Calculated properties

The neutral point defect V_Se (site 8 of 8) in Sn2TiZrSe8 [P3m1, trigonal] (48-atom supercell, elemental reference states) was studied in HSE06+D3(BJ) (remark: doubtful: it includes the strain energy of another functional's geometry), where its defect formation enthalpy ΔHf equals 4.20 eV.

Within MN15-L, the point defect Te_Br in caesium hexafluorobromate [R-3m, rhombohedral] (substituted fraction x = 1/4) is found to have a total spin moment ms of the cell of 1 μB and a max. atomic spin moment ms of 0.303 μB.

Within r2SCAN, the neutral point defect V_N (next to 4 Sc and 2 Zr) in Sc3ZrN4 [Pm-3m, cubic] (32-atom supercell, elemental reference states) is found to have a defect formation enthalpy ΔHf of 4.53 eV.

The point defect Pb_Mg in Al7MgBa2 [P-4m2, tetragonal] (substituted fraction x = 1/4) was studied in SG4, where its energy of substitution equals 0.01 eV.

Within mTASK, the RhFeBaAs2 (100) surface [I-4m2, tetragonal] (t_film = 6.0 Å) is found to have a magnetization M of 0.54 μB/atom.

Within PET-OMat-S (machine-learned potential), Cu2MnRb2Te4 [C2/m, monoclinic] is found to have a lowest q = 0 optical phonon frequency ν_opt (minus sign if imaginary) of 30.09 cm-1.

Within r2SCAN, the point defect P_S (site 4 of 4) in SnPb2S2Se [Pm, monoclinic] (substituted fraction x = 1/8) is found to have a unit cell dimension a of 6.027 Å, a lattice parameter b of 5.957 Å, a c of 9.495 Å, a mean distance between the dopant and its 6 nearest neighbours of 2.920 Å and a change in average atomic volume of -1.520 %.

Within r2SCAN+rVV10, iron digermanide [I4/mcm, tetragonal] is found to have a density of electronic states g(E) within roughly 0.4 eV on either side of the Fermi level of 0.404 states/eV per atom, a spin polarisation in the vicinity of the Fermi level of -5.21 % and a max. atomic spin moment ms of 1.995 μB. In the lab, it shows an ordered moment of 1 μB (for Fe, 4.2 K, approximate).

Within PBEsol, the Ag2RaSiSe4 (001) surface [I222, orthorhombic] (t_film = 4.2 Å) is found to have an IP of 5.40 eV.

Within BLYP, the Ti6BP2 (10-10) surface [P-62m, hexagonal] (t_film = 5.6 Å) is found to have a computed energy band gap of 0.00 eV.

Y4BSe3 [Cmmm, orthorhombic] was studied in r2SCAN, where its formation energy from the elements equals -1.72 eV/atom.

CdMgTeSe [Cc, monoclinic] was studied in MACE-MPA-0 (machine-learned potential), where its GH equals 13.94 GPa, its VRH-averaged elastic modulus E equals 37.22 GPa, its largest normal-mode wavenumber at the simulation cell's Brillouin-zone center equals 254.0 cm-1, its ΔE_mix vs. I-42d MgCdSe2 and I-42d MgCdTe2 equals 6.957 meV per atom, its Poisson's ratio νH in the Hill approximation equals 0.335 and its polycrystalline longitudinal sound velocity equals 3.545 km s⁻¹.

Within r2SCAN+SOC, the neutral point defect Zn_i in Zn4Pt3La2Mg [P-4m2, tetragonal] (30-atom host supercell) is found to have a density of electronic states g(E) within roughly 0.4 eV on either side of the Fermi level of 0.486 states/eV per atom.

Within HSE06, the AuMnO3 (100) surface [P21/m, monoclinic] (t_film = 13.3 Å) (remark: not the ground state) is found to have a magnetization M of 0.67 μB/atom.

Within HSE06+D3(BJ), Ti3Hf3TeS5Se6 [P31m, trigonal] (dopants close together) is found to have a computed electronic gap between occupied and empty levels of 0.046 eV.

the W5NbTa2 (100) surface [I4/mmm, tetragonal] (t_film = 11.3 Å) was studied in HSE12s (remark: doubtful), where its density of electronic states g(E) within roughly 0.2 eV on either side of the Fermi level equals 0.522 states/eV per atom.